DFT results

1. α-AlF3(11-20) surface, reaction Al* + F* + Hacac(g) → Al(acac)* + HF(g) at a top Al atom (originally bonded to 5 F), 1.39 nm² cell: ωB97M-V//r²SCAN+rVV10 (remark: not checked against measurements) ligand uptake energy (negative = exothermic) -1.58 eV
2. amorphous InGaZnO4 of low density (5.24 g/cm³), O atom (of a hydroxyl; neighbours Ga at 1.94 Å (which has 4 O), Zn at 2.11 Å (4 O), In at 2.24 Å (6 O); H at 0.974 Å; 0.97 Å from the defect) at interstitial H (charge +1; as a hydroxyl; nearest metals Ga at 2.3 Å, Zn at 2.6 Å, In at 2.6 Å, Zn at 3.1 Å and Zn at 3.4 Å): LAK ΔSCF on r²SCAN geometries (remark: a learned potential made the glass; without the cell's charged background, about 0.2 eV higher per unit of positive charge) core-electron binding energy shift ΔCEBE of O 1s from the O mean in the defect-free film 2.32 eV
3. *TiNCl3 → *TiNCl2 + *Cl on the N/Ti-terminated TiN(100) facet: optB88-vdW//rev-vdW-DF2 (remark: the same calculation in rev-vdW-DF2 missed its lab check) activation energy from the adsorbed reactant 0.65 eV
4. fluorite CoSi2 Σ11 (113)[1-10] STGB containing Cl substituted for Co, 1.07 solute atoms per nm²: RPBE (remark: not checked against measurements) segregation energy relative to the equivalent site in bulk CoSi2 (negative if bound), most stable site -0.79 eV
5. Co–Cu pair (neutral atoms, isolated), lowest electronic state found, head-on collision, by centre-of-mass energy: scalar-relativistic LDA (remark: not checked against measurements) minimum interatomic separation R_min in a collision at 1 eV 1.608 angstrom, minimum interatomic separation R_min in a collision at 3 eV 1.530 angstrom, minimum interatomic separation R_min in a collision at 10 eV 1.371 angstrom, minimum interatomic separation R_min in a collision at 30 eV 1.174 angstrom, minimum interatomic separation R_min in a collision at 100 eV 0.948 angstrom, minimum interatomic separation R_min in a collision at 300 eV 0.734 angstrom
6. reaction GeCl2I(g) + e⁻ → GeCl2⁻(g) + I(g): B2GP-PLYP-D3(BJ)//ωB97X-D3(BJ) (remark: not checked against measurements) thermochemical threshold Eth(0 K) -0.59 eV
7. the reaction CH3C(CH)N* → CH3C(C)N* + H* on Co(0001): r²SCAN+rVV10//rev-vdW-DF2 (remark: not checked against measurements) reaction energy for separately adsorbed reactants and products 0.29 eV
8. aqueous conversion of [In(C3H4N2)(OH)(H2O)4]²⁺ (octahedral, singlet, ligand bound by 1 ring N, protonated at ring N) to [In(C3H4N2)(OH)(H2O)5]²⁺ (pentagonal bipyramidal, singlet, ligand bound by 1 ring N, protonated at ring N), balanced by liquid water; ligand, in any protonation state: pyrazole: r²SCAN-D4/SMD//B3LYP-D4 with no outer waters (remark: not checked against measurements) standard Gibbs energy change (ΔG°, 25 °C) 14.5 kJ/mol
9. m-HfO2, H-C pair (H_{i}–C_{O}), on the O site with 4 Hf neighbours at a mean 2.20 Å, net spin 1 μB at charge -2 and 0 μB at charge -3: DD-r²SCAN (remark: one charge is never the lowest (negative U); the pair isn't bound at some charges; the host also self-traps holes; such values missed their lab check) emission FWHM at 0 K for hole capture in charge state -3 0.50 eV
10. amorphous SiO2 with 4.1×10¹⁴ OH/cm², reaction O-H* + MoCl5 → O-MoCl4* + HCl at a full inhibitor layer of dichlorodimethylsilane (bound by SiMe2Cl2 + H* → SiC2H6Cl* + HCl; 2.8 per nm²), less one molecule per cell,, 1.45 nm² cell, gas at 10 Pa: transition-state theory on HSE06-D3(BJ)//r²SCAN+rVV10 (remark: not checked against measurements; one patch of a glass that a learned potential made; the slab has a lower form; with estimated vibrations) Arrhenius activation energy of the surface reaction starting from the adsorbed state at 400 °C 0.87 eV, log10 k_fwd (k_fwd in s⁻¹, adsorbed reactant) at 400 °C 5.1, log10 of the reverse rate constant in s⁻¹ at 400 °C 6.0, decadic logarithm of the reaction probability per incident molecule at 400 °C -6.2
11. reaction Ti(N(CH3)2)(Cp)* → Ti(N(CH3)2)* + (Cp)* on Si-terminated C54-TiSi2(111): optB88-vdW//rev-vdW-DF2 (remark: this method puts whole depositions too far uphill; the surface itself rearranges) reaction energy for separately adsorbed reactants and products 0.95 eV
12. gas-phase dissociative electron attachment e⁻ + RuCp(CO) → RuCp⁻ + CO: PBE0-D3(BJ)//ωB97X-D3(BJ) (remark: not checked against measurements; a ground state's spin is unsure) thermochemical threshold Eth(0 K) 1.96 eV
13. Al (Fm-3m), silicon replacing aluminum at the pure edge (1/2)⟨110⟩ dislocation, Burgers vector 1/2⟨110⟩, line along ⟨112⟩, glide plane (111), one defect per 9.8 Å of line: r²SCAN on PBEsol geometries (remark: this method missed its lab check) Eb to the dislocation, positive if attractive 0.20 eV
14. amorphous phase of Al2SiO5, reaction Si-O + NH3 → Si-NH2 + H-O of one molecule with one Si-O bond, at one 1.61 Å bond picked as typical, with the attacked Si bonded to 4 O, and the leaving O to 1 Si and 1 Al at an angle of 150° to the bond: transition-state theory on r²SCAN+rVV10 (remark: not checked against measurements; a learned potential made the glass; other bonds change too; the highest of 2 saddles; includes the molecule's move from another atom, where it may react more easily; the attacked bond doesn't fully break; a higher saddle may lie on the way; no tunnelling or back reaction) common logarithm of the preexponential factor A in s⁻¹ (T = 25 °C, zero-point contribution included) 14.0, common logarithm of the preexponential factor A in s⁻¹ (T = 400 °C, zero-point contribution included) 13.5, common logarithm of the preexponential factor A in s⁻¹ (T = 900 °C, zero-point contribution included) 13.4
15. amorphous HfO2 sandwiched between two Ru(0001) electrodes, Hf atom (bonded to 6 O at 2.01 to 2.36 Å and 1 Ru at 2.86 Å; 2.7 Å into the amorphous HfO2 from the electrode's outer plane) in a stack: r²SCAN ΔSCF (remark: atoms' shifts narrowly missed their lab check; one small model of the interface; the stack has a lower, rebuilt form; the oxide's binding energies are probably too high) Hf 4f BE shift vs. HfF4(g) (solid from EF, gas from E_vac) -9.24 eV
16. Si (Fd-3m), under a constant hydrostatic pressure of 4 GPa, in tension along [100], other stresses relaxed, stress and strain counted from the hydrostatic state: r²SCAN σ_true at 30% tensile strain 29.9 GPa
17. gas-phase reaction cyclo[C(CH3)(SiI3)CHCHCHCH] → cyclo[C(CH3)(SiI2)CHCHCHCH] + I: rev-vdW-DF2//PBE0-D3(BJ) (remark: not checked against measurements) reaction enthalpy ΔrH at T = 298 K 269.2 kJ/mol
18. PtSi (Pnma), native Si interstitial (Si_{i}): GGA-PBEsol (remark: the crystal distorts easily, so it may depend on the cell; a host atom left its site as it relaxed) defect relaxation volume (192-site supercell) 22.0 Å3, nearest defect atom–Si distance 2.20 angstrom
19. electron-attachment-induced cleavage of vapor-phase SeI4 into neutral SeI3 and the atomic iodine anion: r²SCAN-D4//ωB97X-D3(BJ) (remark: not checked against measurements) thermochemical threshold Eth(0 K) -2.42 eV
20. m-ZrO2, substitutional S on the O site (S_{O}), on the O site with 3 Zr neighbours at a mean 2.09 Å, net spin 0 μB at charge +6 and 1 μB at charge +5, in a metastable form at charge +6: DD-r²SCAN (remark: it has rearranged away from the named sites; one charge is never the lowest (negative U); an unsure charge correction) generalised configuration coordinate offset ΔQ between the +6 and +5 charge states 10.33 amu^½ Å, ΔR_max between charge states +6 and +5 2.03 angstrom
21. gaseous titanium tetraiodide (TiI4), Ti atom (bonded to 4 I), isolated molecule: PBEsol ΔSCF on r²SCAN+rVV10 geometries (remark: its calibration, in a metal, may not carry over; less sure for a transition metal in a compound) binding energy Eb of the titanium 2p3/2 level with respect to the vacuum level on a scale anchored to one measured peak 462.82 eV
22. Ru(0001) with adsorbed HCOOH and no other surface species or termination layer, coverage 0.99 per nm², intact: vdW-DF2 (remark: the same calculation in r2SCAN+rVV10 missed its lab check; at best metastable, as a reacted form is lower in r2SCAN+rVV10) adsorption energy E_ads (negative = exothermic) -0.59 eV
23. pristine Mo(110), band of the in-plane vibration of H bonded to three Mo (the lower in wavenumber of 2 such; one mode per cell) at the reacting site before the step Br* + H* → HBr (earlier: HBr dissociates at a bond to H), 1.1 nm² cell: rev-vdW-DF2 (remark: not checked against measurements) absolute IR intensity A per cell (E-field perpendicular to the surface) 0.0 km/mol
24. gas-phase reaction VEt4 → VEt3 + Et: PBE0-D3(BJ) bond-breaking enthalpy at 298 K 186.3 kJ/mol, reaction entropy at 298 K and 1 bar 187 J/(mol K)